Computed values

Formula; Symmetry; Theory; Theoretical band gap [eV]
nickel dioxide; #12; r2SCAN meta-GGA; 0.3
Hf4C3Cl2; P-3m1; r2SCAN+D4; 0.0
SrLu3GaSiO9; #14; HSE06 hybrid DFT; 5.5
WMo3Se2S6; #187; HSE06+D3; 1.2